{"compound": "MgCd2PClI2", "space_group": "Pm", "method": "PBEsol", "Debye temperature (elastic) [K]": 138.6}
{"compound": "Rb₂CaMgAs₂ (rubidium calcium magnesium arsenide)", "space_group": "P4̄m2", "method": "r2SCAN", "lowest zone-center optical phonon frequency (negative if imaginary) [1/cm]": 62.37, "lattice thermal conductivity at 300 K, averaged over x, y and z [W m-1 K-1]": 1.485, "in-plane (⊥ c) lattice thermal conductivity at 300 K [W m-1 K-1]": 1.737, "κL,c(300 K) [W m-1 K-1]": 0.980, "lattice thermal conductivity (κxx + κyy + κzz)/3 at 300 K with one isotope per element [W m-1 K-1]": 1.496}